DFT results

We ran hybrid DFT (HSE06) on the (001) surface of HgPb2Br4 (C2/m) (21.7 Å film) and found that its electron affinity is 4.38 eV.

When a (110) slab of gallium niobium oxide GaNbO4 (I41md) (7.0 Å film) is calculated with r2SCAN+rVV10, the electron affinity is 4.74 eV.

We ran DFT (r2SCAN) on a hexagonal Y2O3(10-11) slab (P-3m1) (16.6 Å film) and found that its electron affinity is 1.05 eV. Experiment gives Y2O3 (Ia-3) an electron affinity of 1.84 eV.

When the (110) surface of Cs2KRhCl6 (Fm-3m) (7.4 Å film) is calculated with hybrid DFT (HSE06), the electron affinity is 3.08 eV.